Calculated properties

crystal, case, theory, remark, result
the aqueous reaction HCl + Ge(OH)3(NHGeF3) → GeF3Cl + Ge(OH)3(NH2), "undissociated molecules at 1 mol/L in pure water, no explicit solvent", r2SCAN-D4/SMD//B3LYP-D4, checked against only a few measurements, Gibbs energy of reaction at 25 °C -19.4 kJ/mol
H2O + Si(OH)3(SiH2F) reaction yielding SiH3F + Si(OH)4 in water, "solutes in molecular (undissociated) form, 1 M in pure water, implicit solvation only", ωB97M-V/SMD//B3LYP-D4, checked against only a few measurements, Gibbs energy of reaction at 25 °C -137.6 kJ/mol; electronic energy of reaction -124.1 kJ/mol
S(O)2(OH)(OOH) + SiH4 reaction yielding H2SO4 + SiH3(OH) in water, "solutes in molecular (undissociated) form, 1 M in pure water, implicit solvation only", DLPNO-CCSD(T)/CBS//B3LYP-D4 plus ωB97M-V/SMD solvation, checked against only a few measurements, Gibbs energy of reaction at 25 °C -444.8 kJ/mol
SiF2(CH3)(OSiH3) + H2O reaction yielding SiF2(OH)(CH3) + SiH3(OH) in water, "solutes in molecular (undissociated) form, 1 M in pure water, implicit solvation only", ωB97M-V/SMD//B3LYP-D4, checked against only a few measurements, Gibbs energy of reaction at 25 °C 4.1 kJ/mol; electronic energy of reaction 17.0 kJ/mol
HF + Hf(OH)3(NHHfF3) reaction yielding HfF4 + Hf(OH)3(NH2) in water, "solutes in molecular (undissociated) form, 1 M in pure water, implicit solvation only", ωB97M-V/SMD//B3LYP-D4, checked against only a few measurements; the continuum hydrates HF too weakly, Gibbs energy of reaction at 25 °C -99.7 kJ/mol; electronic energy of reaction -88.9 kJ/mol
SiHF3 + NH2OH reaction yielding SiF3(ONH2) + H2 in water, "solutes in molecular (undissociated) form, 1 M in pure water, implicit solvation only", LC-ωPBE-D3(BJ)/SMD//B3LYP-D4, checked against only a few measurements, Gibbs energy of reaction at 25 °C -60.1 kJ/mol
HCl + Ge(OH)(SiH3)3 reaction yielding H2O + GeCl(SiH3)3 in water, "solutes in molecular (undissociated) form, 1 M in pure water, implicit solvation only", DLPNO-CCSD(T)/CBS//B3LYP-D4 plus ωB97M-V/SMD solvation, checked against only a few measurements, Gibbs energy of reaction at 25 °C -64.9 kJ/mol
reaction CH3C(O)OOH + SiF3(Ge(GeH3)3) ⟶ CH3COOH + SiF3(OGe(GeH3)3) (aqueous), "solutes in molecular (undissociated) form, 1 M in pure water, implicit solvation only", ωB97M-V/SMD//B3LYP-D4, checked against only a few measurements, Gibbs energy of reaction at 25 °C -451.7 kJ/mol; electronic energy of reaction -455.5 kJ/mol